Computed values

Bi2CuUS6 (space group R3) by r2SCAN+rVV10 → Cu atomic magnetic moment μ(Cu) -0.04 Bohr magnetons, U atomic magnetic moment μ(U) 1.21 Bohr magnetons
Sc3FeB7 (space group Cmcm) by r2SCAN → Fe atomic magnetic moment μ(Fe) 0.21 Bohr magnetons
Y2Mn5Co12 (space group R-3m) by r2SCAN → Y atomic magnetic moment μ(Y) -0.28 Bohr magnetons
SrUS3 (space group Pnma) by r2SCAN → U atomic magnetic moment μ(U) 1.93 Bohr magnetons
Gd(BF4)3 (space group P63/m) by r2SCAN → Gd atomic magnetic moment μ(Gd) 6.89 Bohr magnetons
LaY5Al3 (space group P-62m) by r2SCAN → La atomic magnetic moment μ(La) 0.20 Bohr magnetons
IrV5Te12 (space group Cm) by r2SCAN+rVV10 → Ir atomic magnetic moment μ(Ir) -0.08 Bohr magnetons
CuTi2O2(PO4)2 (space group P21/c) by r2SCAN → Cu atomic magnetic moment μ(Cu) 0.70 Bohr magnetons
NbPd5P (space group P4/mmm) by r2SCAN → Nb atomic magnetic moment μ(Nb) 0.19 Bohr magnetons
Cs2TaI2Cl4 (space group I4/mmm) by r2SCAN+rVV10 → Ta atomic magnetic moment μ(Ta) 0.55 Bohr magnetons
Mo2OCl8 (space group C2/m) by r2SCAN+U+rVV10 → Mo atomic magnetic moment μ(Mo) 0.60 Bohr magnetons, O atomic magnetic moment μ(O) -0.25 Bohr magnetons
Ta4Mn5Al (space group P4/mmm) by r2SCAN → Al atomic magnetic moment μ(Al) -0.11 Bohr magnetons
MgMnNi2 (space group P4/mmm) by r2SCAN → Mg atomic magnetic moment μ(Mg) -0.04 Bohr magnetons, Mn atomic magnetic moment μ(Mn) 3.65 Bohr magnetons, Ni atomic magnetic moment μ(Ni) 0.78 Bohr magnetons
TlInPaBr6 (space group P-31c) by r2SCAN+rVV10 → Pa atomic magnetic moment μ(Pa) 0.97 Bohr magnetons
V3O2Te4 (space group C2/m) by r2SCAN+rVV10 → O atomic magnetic moment μ(O) -0.08 Bohr magnetons
NiTaO4 (space group P2/c) by r2SCAN+U → Ni atomic magnetic moment μ(Ni) 1.07 Bohr magnetons
MoNi14Rh (space group Amm2) by r2SCAN → Mo atomic magnetic moment μ(Mo) -0.07 Bohr magnetons, Rh atomic magnetic moment μ(Rh) 0.33 Bohr magnetons
AgMn2S4 (space group Fd-3m) by r2SCAN → Ag atomic magnetic moment μ(Ag) -0.07 Bohr magnetons, Mn atomic magnetic moment μ(Mn) 3.57 Bohr magnetons, S atomic magnetic moment μ(S) -0.13 Bohr magnetons
YCr5Fe7 (space group Imm2) by r2SCAN → Y atomic magnetic moment μ(Y) -0.27 Bohr magnetons
MnSnO4 (space group I-4m2) by r2SCAN+U → Mn atomic magnetic moment μ(Mn) 2.69 Bohr magnetons
Yb(HF)(BF4)2F (space group P21/m) by r2SCAN → Yb atomic magnetic moment μ(Yb) 0.98 Bohr magnetons
Sc5Bi (space group Cmmm) by r2SCAN → Bi atomic magnetic moment μ(Bi) -0.05 Bohr magnetons
KLi6ZrO6 (space group R-3m) by r2SCAN → O atomic magnetic moment μ(O) 0.16 Bohr magnetons
LaCrTiO6 (space group P-31c) by r2SCAN+U → Cr atomic magnetic moment μ(Cr) 0.99 Bohr magnetons, O atomic magnetic moment μ(O) -0.03 Bohr magnetons
eta-Ti4Ni2O by r2SCAN → Ni atomic magnetic moment μ(Ni) 0.41 Bohr magnetons
pyrochlore Y2Rh2O7 by r2SCAN → Rh atomic magnetic moment μ(Rh) 0.55 Bohr magnetons
AgMoBr6 (space group R-3) by r2SCAN+U+rVV10 → Ag atomic magnetic moment μ(Ag) -0.24 Bohr magnetons, Mo atomic magnetic moment μ(Mo) 1.90 Bohr magnetons, Br atomic magnetic moment μ(Br) -0.16 Bohr magnetons
CsPuF4 (space group Pnma) by r2SCAN+U → Pu atomic magnetic moment μ(Pu) 4.38 Bohr magnetons
EuCuOSe (space group P4/nmm) by r2SCAN → Eu atomic magnetic moment μ(Eu) 6.14 Bohr magnetons, Cu atomic magnetic moment μ(Cu) -0.05 Bohr magnetons, O atomic magnetic moment μ(O) -0.10 Bohr magnetons, Se atomic magnetic moment μ(Se) -0.04 Bohr magnetons
Cs2PaU2S6 (space group C2/m) by r2SCAN+rVV10 → Pa atomic magnetic moment μ(Pa) 1.01 Bohr magnetons, U atomic magnetic moment μ(U) 2.48 Bohr magnetons
Yb2Co(SO4)2(TeO3)2 (space group P-1) by r2SCAN+U → Yb atomic magnetic moment μ(Yb) -0.93 Bohr magnetons, Co atomic magnetic moment μ(Co) 2.60 Bohr magnetons
Ba2ZrRuO6 (space group Fm-3m) by r2SCAN → Ru atomic magnetic moment μ(Ru) 1.14 Bohr magnetons, O atomic magnetic moment μ(O) 0.09 Bohr magnetons